Calculated properties

Crystal; Symmetry; Case; Method; Remark; Result
MgFBr; P6₃/mmc; uniaxial strain ε = -1.2% along [11̄00]; r²SCAN; -; electron effective mass m* 0.39 m0
TiZrO4; R-3m; -; MACE-MPA-0 (machine-learned potential); -; volume per atom 10.4 Å3/atom
Ga₆P₅As; Cm; -; GFN1-xTB (tight binding); -; compression modulus 57 GPa
LaCu2InO4; C2/m; +2% biaxial strain in the (001) plane, other dimensions held; PBE; without LO-TO splitting; highest Γ-point phonon frequency 582 cm^-1